## Hg5 Mg1 Se4 Te2 (P31m)
HSE06 hybrid DFT results
calculated band-gap energy: 0.33 eV

## CsHO (Cmc21), on the lattice of FrHO
DFT (PBEsol) results
calculated band-gap energy: 3.60 eV

## Cl4 Cs2 O2 Os1 (C2/m)
r2SCAN meta-GGA results
calculated band-gap energy: 2.04 eV

## GaNbO4 (gallium orthoniobate) (F-43m)
HSE06 hybrid DFT results
calculated band-gap energy: 6.59 eV

## Br1 Ca1 Cl2 Sb1 Sr2 (P4/mmm)
HISS results
calculated band-gap energy: 2.60 eV

## Ca1 Cl1 O2 Sb1 (P21/m), +2% biaxial strain in the (001) plane
evGW@r2SCAN results
calculated band-gap energy: 5.68 eV

## InSiTe3 (P-31m), +1.6% biaxial strain in the (0001) plane
HSE06+D3 results
calculated band-gap energy: 1.03 eV

## Cu1 Ge1 In1 S4 (I-4), +3% biaxial strain in the (100) plane, other dimensions held
DD-RSH-CAM results
calculated band-gap energy: 2.77 eV

## Hg1 In4 P4 Se1 (R3m)
r2SCAN meta-GGA results
calculated band-gap energy: 0.64 eV

## rubidium thallium indium oxide Rb2TlInO4 (P2/m), +2% biaxial strain in the (010) plane
r2SCAN0 results
calculated band-gap energy: 3.39 eV

## cesium magnesium gold telluride CsMgAuTe2 (Cmme)
AM05 results
calculated band-gap energy: 2.13 eV

## 2H-chromium disulfide, +1.8% shear strain between [11-20] and [0001]
r2SCAN meta-GGA results
calculated band-gap energy: 0.79 eV

## Be3 Hg3 Se4 Te2 (P3m1)
HSE06 hybrid DFT results
calculated band-gap energy: 0.37 eV

## NaO3 (sodium ozonide) (P21), at 20 GPa
HSE06 hybrid DFT results
calculated band-gap energy: 0.00 eV

## Pd2CuSn4 (R-3m)
WC results
calculated band-gap energy: 0.00 eV

## VTe2 (vanadium(IV) telluride) (R3m)
BEEF-vdW results
calculated band-gap energy: 0.19 eV